Calculated properties

Task: estimate the r2SCAN+rVV10 result for a slab model of the monoclinic HfO2 (100) surface (P21/c, free-standing, 6 cation layers) (1 HCl adsorbed on each surface per 27 Å² cell) (remark: not checked against measurements).
Answer: surface energy (mean of both faces, relative to the crystal and free HCl at 0 K) 0.9 J/m2, energy relative to the bulk monoclinic (P21/c) phase and free HCl at 0 K 255.6 meV per cation and energy change from the bare film (per HCl taken up, negative if favorable) -2.205 eV

Q: What does LDA on r2SCAN+rVV10 geometries give for a T-phase (P42/nmc) ZrO2 (112) film with 8 layers of metal ions and vacuum on both sides (indices based on a 3.6 × 3.6 × 5.2 Å unit cell, F substituted for 3 O per 37 Å² on each face, 2 F per O removed) (remark: not checked against measurements; it may have no barrier to the lower form; only metastable)?
A: The surface energy (mean of both faces, relative to the crystal and free HF and H2O at 0 K) is -1.1 J/m2, the energy relative to the bulk monoclinic (P21/c) phase and free HF and H2O at 0 K is -276.6 meV per cation, the energy change from the bare film (per O replaced by 2 F, taking up HF and giving off H2O, negative if favorable) is -2.267 eV and the magnitude of the difference between its faces' vacuum levels is 0.00 eV.

Q: What does one-shot HSE06 on r2SCAN+rVV10 orbitals and geometries give for an unsupported (111) nanosheet comprising 3 cationic layers of orthorhombic Pca21-Hf0.5Zr0.5O2 (polar along c, Hf and Zr ordered in alternate layers, positive face with 4 adsorbed H2O minus 1 H⁺, negative face with 4 adsorbed H2O plus 1 H⁺, all per 45 Å²) (remark: not checked against measurements)?
A: The surface energy (mean of both faces, relative to the crystal and free H2O at 0 K) is -0.2 J/m2, the energy relative to the bulk monoclinic (P21/c) phase and free H2O at 0 K is -22.4 meV per cation, the energy of the crystal that it was cut from relative to the bulk monoclinic (P21/c) phase is 66.1 meV per cation and the energy change from the bare film (per cell, taking up H2O, negative if favorable) is -8.072 eV.